Crystal  Space group  Functional  Remark  Excess enthalpy over a mechanical mixture of I4/mmm Ba₂SnO₄ and I4/mmm Sr₂SnO₄ [meV atom⁻¹]
Ba₃SrSn₂O₈  #38  TPSS  doubtful: it includes the strain energy of another functional's geometry  6.867